First-principles data

formula; symmetry; system; functional; remark; result
Ge; Fd-3m; in shear on (110) along [1-10], other stresses relaxed; DFT-r2SCAN; -; "change in volume when sheared to 1.4% strain 0.0 %; change in volume when sheared to 3.5% strain 0.0 %; change in volume when sheared to 7% strain 0.0 %; change in volume when sheared to 10.5% strain -0.1 %; change in volume when sheared to 14% strain -0.1 %; change in volume when sheared to 17.5% strain -0.3 %"
the reaction CCH2CHC* + O* → CCHCHC* + OH* on Ir(211); -; -; harmonic transition-state theory on rev-vdW-DF2; this method missed its lab check on barriers; "log10 k_fwd (s⁻¹ per site, unit coverages) at 200 °C 1.0; log10 k_fwd (s⁻¹ per site, unit coverages) at 300 °C 3.1; log10 k_fwd (s⁻¹ per site, unit coverages) at 400 °C 4.6; log₁₀(k_−1/s⁻¹), reverse step, per site with θ = 1 for each reacting adsorbate, T = 300 °C 3.0"
monoclinic hafnium oxide; P2_1/c, no. 14; Br_O, O sublattice position coordinated by 3 Hf atoms, mean separation 2.08 Å, total spin magnetization 0 μB (charge state +3), 1 μB (charge state +2); DFT-r2SCAN; "it has rearranged away from the named sites; one charge is never the lowest (negative U); such energies were too low in their lab check"; Eem^vert (e⁻ capture, initial q = +3) 1.64 eV
amorphous In-Ga-Zn oxide (In:Ga:Zn = 3:1:1); -; O atom (bonded to 3 In and 1 Zn at 1.98 to 2.44 Å), defect-free, quenched sample 3; LAK on r2SCAN geometries; "such values missed their lab check; a learned potential made the glass"; ¹⁷O C_Q 1.64 MHz
hexagonal NbSi2 (niobium disilicide); P6_222, no. 180; free-standing (0001) slab, 0.88 nm thick,, 4 monolayers, 300 K, transport along [10-10]; PBEsol on rescaled r2SCAN geometries; not checked against measurements; "G_ball/W 6.87 G₀/nm; area-normalized ballistic conductance 0.609 ×10¹⁵ S/m²; Sharvin conductance per unit area relative to the bulk value 1.75; ratio of electrical conductivity to that of the bulk for a common constant relaxation time 1.53"
reaction RhCp(CO)2(g) + 2 Al(C2H5)3(g) → RhAl(s) + AlCp(g) + 6 C2H4(g) + 2 CO(g) + 3 H2(g); -; -; r2SCAN+rVV10//rev-vdW-DF2; this method missed its lab check, putting depositions too far uphill; "reaction energy without zero-point or thermal corrections 6.07 eV; reaction free energy at 200 °C with each gas at 1 bar -0.47 eV; reaction free energy at 300 °C with each gas at 1 bar -1.63 eV; reaction free energy at 400 °C with each gas at 1 bar -2.77 eV"
bare NiSi(010), in the setting Pnma, whose b is the shortest axis; -; HfCl4 adsorbed, 1.13 nm² cell, gas at 10 Pa; transition-state theory on r2SCAN+rVV10; "not checked against measurements; includes a rearrangement of the surface; the slab has a lower form"; log10 θ_mol,eq (fractional, non-reactive) at 250 °C 0.0
low quartz (silica); -; Sc_Si, μ_tot(q = 0) = 1 μB, μ_tot(q = -1) = 0 μB; DFT-HSE06; such values missed their lab check; emission linewidth at 0 K for electron capture by the 0 charge state 0.69 eV
tetragonal Hf0.5Zr0.5O2:Ti (P42/nmc, Ti at 9.38% of cations); -; 0 GPa, Zr15Hf14Ti3O64 quasirandom supercell, single configuration; DFT-HSE06; "not checked against measurements; the tetragonal cell is distorted, and is tetragonal only on average"; average high-frequency dielectric constant ε∞ 4.61
Si0.5Ge0.5(100)-(2×1), with one H on each dimer atom, after adsorbing 3.3 O per nm²; -; 1.23 nm² cell; RPBE//r2SCAN+rVV10; "a rebuilt layer, which a real surface needn't reach; one random arrangement of the alloy; r2SCAN+rVV10 missed its lab check on level shifts"; vacuum level offset between the modified and unmodified surfaces (modified minus unmodified), referenced to the bulk-like region of the slab 0.05 eV
V_O near the SiO2/4H-SiC(1-100) interface; -; 4.6 Å into the amorphous SiO2 from interface 2, at a site bonded to 2 Si, Fermi level at the VBM of 4H-SiC, against O2 molecules; DFT-r2SCAN; "one site in one model; not converged with the cell's size; not checked against measurements"; defect formation energy E_f for q = +2 3.80 eV
2H-tungsten disulfide; -; V_S-V_S complex, 2H polytype, at the measured lattice, charge 0, atom: W with 4 S at 2.39 Å and 2 W at 2.83 Å, 2.3 Å from the defect; PBEsol ΔSCF on r2SCAN geometries; such values missed their lab check, which had only other elements; binding-energy shift of the W 4f photoemission peak from its position in the defect-free material -0.13 eV